With r²SCAN+rVV10, we obtain for the reaction La-O + HBr → La-Br + H-O of one molecule with one La-O bond in amorphous-phase La2Si2O7 (at one La–O bond of 2.4 Å, chosen for a low-energy transition state, attacked La 9-coordinate in O, leaving O bonded to 1 Si and 2 La at 103° and 134° to the bond, post-reaction structure) (remark: a learned potential made the glass; other bonds change too; the molecule falls apart with no barrier; the attacked bond doesn't fully break) a distance from the attacked La to the leaving O of 2.65 Å, a distance from the attacked La to the molecule's Br of 3.56 Å, a distance from the molecule's Br to the transferred H of 2.17 Å and a distance from the leaving O to the transferred H of 1.00 Å.